PBEsol gives CsInSe in C2/m a calculated smallest direct gap of 1.219 eV. rVV10 predicts that TlTeH in P-1 (-0.8% biaxial strain in the (100) plane) has a volume of 29.5 Å³/atom. PBEsol predicts that PtGaAl2 in Cmcm has a density of states within about 0.2 eV of the Fermi level of 0.242 states/eV per atom, a shear modulus (Hill average) of 36.26 GPa, a Young's modulus (Hill average) of 98.90 GPa, a Poisson's ratio (Hill average) of 0.364, a longitudinal speed of sound in a polycrystal of 4.575 km/s and a transverse speed of sound in a polycrystal of 2.117 km/s. BEEF-vdW gives Cs2SeN2 in R-3m a bulk modulus of 12 GPa. r²SCAN+D3(BJ) predicts that InCl2Br in Cm has a volume of 28.5 Å³/atom. MACE-MPA-0 (machine-learned potential) gives HfTaAg in P4/nmm (remark: without LO-TO splitting) a top optical phonon of 130 cm-1. PBEsol gives BaGa2Te4 in Cccm a hole mass (harmonic mean over directions) of 0.281 m_e, a shear modulus (Hill average) of 13.92 GPa, a Young's modulus (Hill average) of 34.88 GPa, a Poisson's ratio (Hill average) of 0.253 and a longitudinal speed of sound in a polycrystal of 2.764 km/s. PBE0+SOC gives Zn2TiPbO6 in R3 an elastic constant C33 of 258.4 GPa, an elastic constant C44 of 61.46 GPa, a Poisson's ratio (Hill average) of 0.331, a longitudinal speed of sound in a polycrystal of 6.194 km/s, a transverse speed of sound in a polycrystal of 3.117 km/s and an elastic Debye temperature of 465.9 K. PBEsol gives fluorite-type PtAl2 in Fm-3m (remark: doubtful) a density of states within about 0.4 eV of the Fermi level of 0.347 states/eV per atom. r²SCAN gives BeMg3S2Se2 in R3m a lowest optical phonon at the zone centre (negative if imaginary) of 45.93 cm⁻¹, a mean electronic relative permittivity of 4.311, a long-wavelength refractive index (mean over directions) of 2.076 and a birefringence (extraordinary less ordinary index) of -0.029. r²SCAN predicts that RbPtO6I in P312 (-1.6% biaxial strain in the (11-20) plane) has a static permittivity of 6.7. HSE06 predicts that CdIn2PbCl6 in R3 has a calculated band gap of 3.54 eV.